Simulation summary

Fe_S in free-standing monolayer 2H-MoS$_{2}$ by rev-vdW-DF2 (remark: a lower bound, as the guest's own compounds aren't counted; not checked against measurements) => formation energy of the neutral defect under Mo-rich conditions, with μ_Fe referenced to bcc Fe 2.93 eV, formation energy of the neutral defect under S-rich conditions, with μ_Fe referenced to bcc Fe 4.27 eV
adjacent V_W + H_ads pair (substitutional vanadium plus adatom) in freestanding 1L-WSe$_{2}$ (2H) by r²SCAN+rVV10 (remark: the same atoms are lower as another defect; not checked against measurements) => formation energy when neutral (from bcc V, H2 gas and bcc W) 0.29 eV
Br on S's site in free-standing monolayer 2H-WS2 by r²SCAN+rVV10 (remark: a lower bound, as the guest's own compounds aren't counted; not checked against measurements) => defect formation energy in the neutral charge state, W-rich limit, elemental solid Br reference 0.96 eV, defect formation energy in the neutral charge state, S-rich limit, elemental solid Br reference 2.24 eV